Task: estimate the PET-OMAD-S (machine-learned potential) result for rock-salt SrO (Fm-3m) (+3% biaxial strain in the (110) plane, other dimensions held).
Answer: strain energy per atom 19.14 meV atom⁻¹ and mean biaxial stress (tension positive) 5.709 GPa

Task: estimate the PET-OMat-S (machine-learned potential) result for intermetallic PtCo₃Ni (R3m) (under uniaxial strain of +1.5% in the [010] direction, other dimensions fixed).
Answer: strain energy per atom 3.119 meV atom⁻¹ and tension-positive uniaxial stress 5.329 GPa